Calculated properties

| formula | space group | case | functional | remark | result |
|---|---|---|---|---|---|
| pre-reaction complex of the gas-phase ligand exchange ZrH3Cl + BH3 → ZrH4 + BH2Cl | - | singlet | ωB97X-D3(BJ) | - | boron–chlorine distance for the bond that the reaction forms 4.00 Å; Mayer bond index of the B-Cl bond that the reaction creates 0.00 |
| balanced reaction 5 Ti(CH3)Cl3 + 27 SiHCl3 → Ti5Si3 + 24 SiCl4 + 11 H2 + 5 CH4 (solid Ti5Si3, all other species gaseous) | - | - | rev-vdW-DF2 | this method missed its lab check, putting depositions too far uphill | ΔE_elec of reaction -2.60 eV; ΔrG at 200 °C, pi = 1 bar for every gas -3.78 eV; ΔrG at 300 °C, pi = 1 bar for every gas -4.02 eV; ΔrG at 400 °C, pi = 1 bar for every gas -4.25 eV |
| Si→B substitution at the coincident-site-lattice interface of C54 TiSi2(001) and 2H (wurtzite) AlN(000-1) with N termination | - | substituting on the most compressed Si site, one solute atom per 0.79 nm², matched at 4:9 surface cells, rotated by 0.1°, AlN strained by 2.5% and 1.9%, with a the shortest axis and c the longest | r²SCAN | not checked against measurements; an idealized interface, with no sites tried inside the AlN; a lower, rearranged form isn't counted; the solute relaxes over 1 Å off that site | solute binding energy relative to a substitutional site in bulk TiSi2, negative if bound -0.51 eV |
| Ta2AlC | P63/mmc | Mo substitutional on Ta | r²SCAN | not checked against measurements | Mo impurity formation energy, referenced to bulk Mo and bulk Ta 0.89 eV |
| gaseous PdO | - | name: palladium monoxide | G0W0@ωB97X-D3(BJ)//ωB97X-D3(BJ) | not checked against measurements | binding energy of occupied level 7, counted from the highest, with levels of like energy grouped 11.6 eV; binding energy of occupied level 8, counted from the highest, with levels of like energy grouped 11.8 eV; binding energy of occupied level 9, counted from the highest, with levels of like energy grouped 12.4 eV; binding energy of occupied level 10, counted from the highest, with levels of like energy grouped 13.5 eV; binding energy of occupied level 11, counted from the highest, with levels of like energy grouped 25.8 eV; binding energy of occupied level 12, counted from the highest, with levels of like energy grouped 28.5 eV |
| bare MgO(100) | - | reaction NH3 → NH2* + H* (dissociative adsorption), 1.41 nm² cell | r2SCAN+rVV10 | this method missed its lab check on barriers; the products lie above the transition state; the saddle covers only part of the step; the saddle may be that of another motion | energy barrier measured from the start of the path 0.02 eV; TS energy vs. separated reactants -0.30 eV |
| Si | Fd-3m | ordered alloy with N on 1 of 16 Si sites, neutral Si15N cell of symmetry R3m, in shear on (111) along [11-2], other stresses relaxed | HSE06 on r2SCAN geometries | not checked against measurements; the structure may change to another form before the highest stress; the cell distorts with no load, and only one orientation of that was followed; earlier instabilities weren't tested | theoretical shear strength estimated at the r2SCAN peak-stress strain 5.89 GPa |
| clean (10-10) facet of GaN | - | ordered monolayer of the alcohol C10H5F17O (R-OH → RO* + H*, R = 1H,1H,2H,2H-perfluorodecyl, H* on a surface anion), 2.03 molecules per nm², 1 per cell | rev-vdW-DF2 | not checked against measurements | average reaction energy per adsorbate (uncoated surface and gas as reference, negative = favourable) -3.15 eV; reaction energy per unit area relative to the uncoated surface and gas-phase molecules (negative = favorable) -6.4 eV/nm² |
| beta-Si3N4 | - | Ta interstitial, net spin 1 μB at charge 0 and 0 μB at charge -1, in a metastable form at charge -1 | HISS | one charge is never the lowest (negative U); this method missed its lab check | transition level ε(0/1−) measured from the VBM 6.00 eV; transition level ε(0/1−) measured down from the CBM 0.62 eV |
| amorphous mixed oxide of indium, gallium and zinc in the atomic proportions 1:1:2 | - | O atom (bonded to 1 In, 1 Ga and 1 Zn; 3.45 Å from the defect) at interstitial H (charge -1; as a hydroxyl; nearest metals Ga at 2.3 Å, Zn at 2.5 Å, Ga at 2.5 Å, Ga at 2.8 Å and Zn at 3.0 Å) | HSE06 on r2SCAN geometries | such values missed their lab check; a learned potential made the glass; metals trap two of the electrons, and in HSE06 such forms are almost never as stable as charge +1; includes a lasting rearrangement of the glass | ¹⁷O quadrupolar coupling constant C_Q 5.50 MHz |
| Zr(CH3)F3* → ZrF3* + CH3* on aluminum-terminated D0₂₃-phase ZrAl3(110) | - | - | r2SCAN+rVV10//rev-vdW-DF2 | this method puts whole depositions too far uphill | reaction energy for separately adsorbed reactants and products 0.70 eV |
| decomposition of adsorbed Al(CH3)3F to adsorbed Al(CH3)2F and adsorbed CH3 on the Pt(111) surface | - | - | rev-vdW-DF2 | this method puts whole depositions too far uphill; a bond is so stretched that an adsorbate may be little more than its pieces | reaction energy for separately adsorbed reactants and products -0.65 eV |
| amorphous mixed oxide of indium, gallium and zinc in the atomic proportions 3:1:1 | - | In atom (bonded to 6 O; 3.68 Å from the defect) at an O vacancy (charge 0; the missing O was bonded to 2 In and 2 Zn; nearest metals Zn at 1.4 Å, Zn at 1.5 Å, In at 2.4 Å, In at 2.6 Å and Zn at 3.6 Å) | LAK on r2SCAN geometries | such values missed their lab check, which had only other elements; a learned potential made the glass | quadrupole coupling constant C_Q of ¹¹⁵In 169 MHz |
| monoclinic HfO2 | P21/c | N–Sn complex (N_O–Sn_Hf), charge 0, spin 1/2, on the O site with 3 Hf at a mean 2.08 Å, about C1 symmetry, nucleus: O with 3 Hf at 2.03 to 2.14 Å, 2.87 Å from the atom with the most spin | HSE06 | this charge is never the stable one | isotropic ¹⁷O HFCC -6.96 MHz; electron–nuclear dipolar coupling constant T for ¹⁷O (A∥ = A_iso + 2T) -4.42 MHz; ¹⁷O quadrupole coupling constant -0.73 MHz; ηQ 0.61; spin-up minus spin-down electron count in the atom's Voronoi cell 0.026 electrons; net s-electron spin within the atom's projector augmented-wave sphere 0.001 electrons |
| clean GaN(10-10), with one Mg atom in the nearest like top site that isn't bonded to the site | - | reaction NH3(g) → NH2* + H* (dissociative adsorption; NH2 goes to the Ga atom and H to the N atom) at two bonded surface atoms (bare Ga and bare N), 1.32 nm² cell | transition-state theory on r2SCAN+rVV10 | this method missed its lab check on barriers; the adsorbed state is at another site | log10 of the rate constant in s⁻¹ from the adsorbed state at 700 °C 9.0; log10 of the rate constant in s⁻¹ from the adsorbed state at 900 °C 9.8; log10 of the rate constant in s⁻¹ from the adsorbed state at 1100 °C 10.3 |
| Bi3SbTe6 | R-3m | P interstitial, an ordered alloy, in the growth that favours it most, with chemical potentials relative to the elements of 0 eV for P | r2SCAN+rVV10 with HSE06 band edges | a lower state may be missing; not checked against measurements | E_f(q = +5, EF = E_VBM) 1.61 eV; E_f(q = +3, EF = E_VBM) 1.04 eV; E_f(q = +2, EF = E_VBM) 1.56 eV; E_f(q = +1, EF = E_VBM) 1.73 eV; E_f(q = -1, EF = E_VBM) 2.45 eV; E_f(q = -3, EF = E_VBM) 4.47 eV |
| isolated Ru adatom at the A-type step (square microfacet) of Ru(0001), with every third edge site occupied by Si | - | - | transition-state theory on PBEsol | the same calculation in r2SCAN+rVV10 missed its lab check on barriers; functionals disagree on its spin; the added element's arrangement is assumed | step-down hop rate per path at 25 °C 0.040 s⁻¹; step-down hop rate per path at 100 °C 24 s⁻¹; step-down hop rate per path at 250 °C 35000 s⁻¹; step-down hop rate per path at 400 °C 2e+06 s⁻¹ |
| gaseous InMe2Cl | - | name: chlorodimethylindium | binary-encounter-Bethe (BEB) theory on G0W0 levels//ωB97X-D3(BJ) | this method missed its lab check | maximum total electron-impact ionization cross section 14.5 Å² |
| clean α-Al2O3(1-102) surface | - | ordered monolayer of the amine C10H6F17N (R-NH2 → RNH2*, R = 1H,1H,2H,2H-perfluorodecyl), 2.74 molecules per nm², 2 per cell | rev-vdW-DF2 | - | number of gauche dihedrals in the tail chains 1 per cell; average number of molecule–surface bonds 1 per molecule; average length of the bonds between the molecule's nitrogen and surface aluminum 2.01 Å |
| Mn_5 cluster on monolayer MoTe2 | - | lowest form found, unreacted with the surface | PBEsol | the same calculation in r2SCAN+rVV10 missed its lab check; an atom lies within the surface; includes the cost of raising sunken adatoms to the surface; rests on an intact structure that is metastable against reacting with the surface; a cluster changed between flat and heaped in this method; its magnetic state differs between methods; the flat form isn't level | Eb/n relative to isolated adatoms (positive = attractive) -1.07 eV; binding energy of one atom to the rest of the adsorbed cluster, relative to an isolated adatom (positive if bound) -0.13 eV |
| B-Nb2O5 | C2/c | Pt on Nb's site | G0W0 from r2SCAN + r2SCAN relaxation energies | spin-orbit coupling matters here, and is left out; less sure for a partly filled d or f shell; a charge may not be stable; a lower state may be missing; the host's gap is unsure; a doubtful quasiparticle; not converged with the cell's size; not checked against measurements | transition level ε(2−/3−) measured from the VBM 3.91 eV |
| amorphous In-Zn oxide (In:Zn = 2:1) | - | O atom (bonded to 2 In and 2 Zn at 1.97 to 2.41 Å), defect-free, quenched sample 5 | LAK on r2SCAN geometries | such values missed their lab check; a learned potential made the glass | ¹⁷O quadrupolar coupling constant C_Q -2.34 MHz |
| rutile GeO2 (P42/mnm) with Ce on 4.17% of the Ge sites (1.5×10²¹ cm⁻³) | - | periodic array of neutral dopants, at the undoped r2SCAN lattice, site symmetry mmm | r²SCAN | not checked against measurements; another form is close in energy, and other methods may prefer it | relative change in lattice parameter c on relaxing the cell 1.091 %; strain normal to the c axis if the cell were allowed to relax 0.849 %; dopant lattice expansion coefficient β = (Δa/a)/N 6.23 Å3; calculated Eg(strained) − Eg(unstrained) for the dopant-induced lattice strain alone -0.394 eV |
| amorphous mixed oxide of indium, gallium and zinc in the atomic proportions 3:2:1 | - | In atom (bonded to 5 O at 2.04 to 2.17 Å), defect-free, quenched sample 8 | LAK on r2SCAN geometries | such values missed their lab check, which had only other elements; a learned potential made the glass | quadrupole coupling constant C_Q of ¹¹⁵In -211 MHz |